DFT results

GaAlN2 in P3m1 (-1.5% uniaxial deformation along [0001]) was studied in DFT (PBE), where its a equals 3.181 Å, its c equals 20.25 Å, its ρ equals 4.667 g/cc, its mean nearest-neighbor separation equals 1.915 Å, its min. Ga–1NN distance equals 1.944 Å and its first-shell Ga bond distance (max.) equals 1.972 Å.

Within DFT (PBEsol), Rb2Mg8YLuSb8 in C2/m is found to have an a of 15.22 Å, a b of 9.316 Å, a c of 11.07 Å, a ρ of 4.595 g/cc, a mean nearest-neighbor separation of 2.907 Å and a β angle of the conventional unit cell of 132.4 degrees.

SnGeS2 in Pmn21 (at 2 GPa) was studied in rVV10, where its a equals 3.874 Å, its b equals 10.90 Å, its c equals 4.313 Å, its ρ equals 4.658 g/cc, its mean nearest-neighbor separation equals 2.570 Å and its min. S–1NN distance equals 2.466 Å.

Ti2Si3C5 in R3m (+1.5% biaxial strain parallel to (0001)) was studied in DFT (PBE), where its a equals 3.222 Å, its c equals 39.38 Å, its ρ equals 3.378 g/cc, its mean nearest-neighbor separation equals 1.942 Å, its min. C–1NN distance equals 1.897 Å and its first-shell C bond distance (max.) equals 2.087 Å.